Simulation summary

When interstitial O neighboring a Cl substitutional on O (O_i–Cl_O) in monoclinic ZrO2 (space group #14) (charge -2, spin 1/2, on the O site with 3 Zr at a mean 2.09 Å, about C1 symmetry, nucleus: Zr with 7 O at 2.05 to 2.28 Å, 5.63 Å from the atom with the most spin) is calculated with r2SCAN on HSE06 geometries (remark: not checked against measurements), the CQ(⁹¹Zr) is -24.3 MHz.
When a W substitutional on Hf (WHf) in HfZrO4 (space group #7) (polar orthorhombic phase, Hf and Zr in alternate (001) planes, charge 0, spin 1, about C1 symmetry, nucleus: Zr with 7 O at 2.04 to 2.26 Å, 3.44 Å from the atom with the most spin) is calculated with DD-PBE0 on HSE06 geometries (remark: not checked against measurements), the CQ(⁹¹Zr) is 20.0 MHz.